Simulation summary

Calculations on CaBiS2F (P4/nmm) with HSE03 yield a calculated minimum direct energy gap of 1.081 eV.
Calculations on the (11-20) surface of ZnSiN2 (P3m1) (6.1 Å film) with PBE0@PBE yield a calculated minimum direct energy gap of 3.404 eV.
Calculations on a nanosheet of monoclinic ordered Cd₀.₅Zn₀.₅Cl₂ (P2/m, No. 10) (layer count 2) with DFT-LDA yield a calculated minimum direct energy gap of 3.615 eV.
Calculations on a nanosheet of 1T-PtSe₂ (layer count 2) with GGA-PBE yield a calculated minimum direct energy gap of 0.831 eV.
Calculations on chalcopyrite MgSnAs₂ (I-42d, No. 122) with revPBE+D3(BJ) yield a calculated minimum direct energy gap of 0.479 eV.
With PBE0@PBE, we obtain for monoclinic ordered ZrSe₁.₅S₁.₅ (Pm, No. 6) a calculated minimum direct energy gap of 2.054 eV.
With HSE06@PBE, we obtain for trigonal In₂GaP₃ (P3m1, No. 156) a calculated minimum direct energy gap of 1.323 eV.
With PBE+U, we obtain for the (010) surface of TiO2 (Pnma) (3.8 Å film) a calculated minimum direct energy gap of 3.757 eV. When bulk TiO2 (anatase, I41/amd) is measured, the smallest direct gap is 3.5 eV.
With r2SCAN meta-GGA, we obtain for the (010) surface of monoclinic ordered Al₀.₅Ga₀.₅As (Cm, No. 8) (7.9 Å thick layer) a calculated minimum direct energy gap of 1.981 eV.
Calculations on the (110) surface of orthorhombic InAlAsSb (P222₁, No. 17) (13.1 Å thick layer) with HSE06@PBE yield a calculated minimum direct energy gap of 1.312 eV.
Calculations on the (010) surface of monoclinic Zn₄S₂SeTe (Cm, No. 8) (8.1 Å thick layer) with GGA-PBE yield a calculated minimum direct energy gap of 2.031 eV.
Calculations on the (100) surface of monoclinic GaAl₂N₂As (P2₁, No. 4) (15.5 Å thick layer) with PBE+D3(BJ) yield a calculated minimum direct energy gap of 1.871 eV.